Computed values

| compound | symmetry | system | functional | remark | result |
|---|---|---|---|---|---|
| Ca2BeGeSiO7 | P2_1 | (001) slab | band alignment in G0W0 (on r2SCAN's bands) | - | ionization energy (G0W0) 5.24 eV; EA (G0W0) -2.23 eV |
| GaSiTe | R-3m | (0001) slab | band alignment in G0W0 (on r2SCAN's bands) | - | ionization energy (G0W0) 5.47 eV; EA (G0W0) 3.82 eV |
| Ga3Al2O6(AsO4) | R-3 | (0001) slab | band alignment in G0W0 (on r2SCAN's bands) | - | ionization energy (G0W0) 11.22 eV; depth of the G0W0 conduction band minimum below the vacuum level at the most stable surface 6.03 eV |
| Li2HgCl4 | Fd-3m | (100) slab | band alignment in G0W0 (on r2SCAN's bands) | about 0.5 eV more on a face of like energy | ionization energy (G0W0) 9.27 eV; depth of the G0W0 conduction band minimum below the vacuum level at the most stable surface 4.24 eV |